DFT results

HSE12s predicts that Si replacing Ge in Ca₅GaGe₂ (I4/mcm, No. 140) (1 in every 8 substituted) has a density of states within about 0.4 eV of the Fermi level of 0.512 states/eV per atom. DFT-PBEsol predicts that Re at a substitutional site in hexagonal close-packed nickel (1 in every 36 substituted) has a density of states within about 0.4 eV of the Fermi level of 1.631 states/eV per atom, a spin polarisation near the Fermi level of -54.47 % and a largest spin moment on one atom of 0.657 μB. DFT (LDA) gives CaYIr₄ (F4̄3m, No. 216) a density of states within about 0.4 eV of the Fermi level of 0.772 states/eV per atom. DFT-HSE06 predicts that La₅PdCu₂ (Fmmm, No. 69) has a density of states within about 0.4 eV of the Fermi level of 0.983 states/eV per atom.